With r2SCAN+rVV10, we obtain for ZrO$_{2}$ (orthorhombic, Pca21, polar) with 1.56% of the anions replaced by S (stress-free, Zr32O63S cell, lowest unconstrained path found for polarization reversal in 32 formula units) a volume per cation at the transition state of 34.24 Å3 and a calculated E$_{g}$ (at the transition state) of 3.72 eV. Calculations on wurtzite-phase BeO (stress-free, lowest unconstrained path found for polarization reversal in 48 formula units) with r2SCAN+rVV10 yield a volume per cation at the transition state of 13.93 Å3, a c/a ratio at the saddle point of 1.649 and a calculated E$_{g}$ (at the transition state) of 8.03 eV. Calculations on B+Gd co-substituted rocksalt AlN (cation-site fractions: 4.17% B, 4.17% Gd) (stress-free, one quasi-random Al44B2Gd2N48 cell) with r2SCAN+rVV10 yield an average volume per cation of 17.24 Å3. With r2SCAN+rVV10, we obtain for tetragonal Hf$_{0.5}$Zr$_{0.5}$O$_{2}$:Ti (P42/nmc, Ti at 12.5% of cations) (clamped to the polar phase's (111) plane at -2% biaxial strain, in its own lowest orientation, one quasi-random Hf14Zr14Ti4O64 cell) (remark: the tetragonal cell is distorted, and is tetragonal only on average) an average volume per cation of 33.00 Å3 and a mean in-plane stress (tensile positive) of -3.0 GPa. With r2SCAN+rVV10, we obtain for wurtzite GaN co-doped with Zn (37.5% of cation sites) and Mo (12.5% of cation sites) (stress-free, one quasi-random Ga24Zn18Mo6N48 cell, lowest unconstrained path found for polarization reversal in 48 formula units) a volume per cation at the transition state of 24.26 Å3 and a c/a ratio at the saddle point of 1.638. Calculations on polar orthorhombic (Pca21) Hf0.5Zr0.5O2 with Sc on 3.12% of the cation sites and F on 1.56% of the anion sites (stress-free, one quasi-random Zr16Hf15ScO63F cell) with r2SCAN+rVV10 yield an average volume per cation of 33.50 Å3 and a ⟨δ$_{polar}$⟩ of the anions from fluorite sites of 0.286 Å. Calculations on wurtzite Al0.67Sc0.33N with Si on 2.08% of the cation sites and C on 2.08% of the anion sites (stress-free, one quasi-random Al31Sc16SiCN47 cell, uniform polarization reversal through the layered hexagonal structure) with r2SCAN+rVV10 yield a volume per cation at the transition state of 21.93 Å3, a c/a ratio at the saddle point of 1.282 and a calculated E$_{g}$ (at the transition state) of 1.85 eV. With r2SCAN+rVV10, we obtain for polar orthorhombic HfO$_{2}$ (space group Pca2_1) with 3.12% of the cations replaced by La and 1.56% of the anions replaced by H (stress-free, one quasi-random Hf31LaO63H cell, uniform polarization reversal through the tetragonal structure) a volume per cation at the transition state of 33.43 Å3 and a calculated E$_{g}$ (at the transition state) of 4.93 eV. Calculations on polar orthorhombic (Pca21) Hf0.5Zr0.5O2 with N on 3.12% of the anion sites and compensating vacancies on 1.56% of the O sites ((111) film at 0% biaxial strain, one quasi-random Hf16Zr16O61N2 cell, uniform polarization reversal through the tetragonal structure) with r2SCAN+rVV10 yield a volume per cation at the transition state of 33.58 Å3 and a calculated E$_{g}$ (at the transition state) of 3.82 eV. Calculations on Pca2₁ HfO$_{2}$ with 6.25% Lu on cation sites, compensated by vacancies on 1.56% of O sites ((111) film at -2% biaxial strain, one quasi-random Hf30Lu2O63 cell) with r2SCAN+rVV10 yield an average volume per cation of 32.63 Å3, a ⟨δ$_{polar}$⟩ of the anions from fluorite sites of 0.283 Å and a mean in-plane stress (tensile positive) of -8.4 GPa. Calculations on wurtzite GaN co-doped with Mg (25% of cation sites) and Ge (25% of cation sites) (stress-free, one quasi-random Ga24Mg12Ge12N48 cell, lowest unconstrained path found for polarization reversal in 48 formula units) with r2SCAN+rVV10 yield a volume per cation at the transition state of 23.55 Å3, a c/a ratio at the saddle point of 1.624 and a calculated E$_{g}$ (at the transition state) of 1.57 eV. With r2SCAN+rVV10, we obtain for P42/nmc-phase ZrO$_{2}$ whose cation sites are 6.25% Sc and whose anion sites are 3.12% H (stress-free, one quasi-random Zr30Sc2O62H2 cell) an average volume per cation of 33.41 Å3.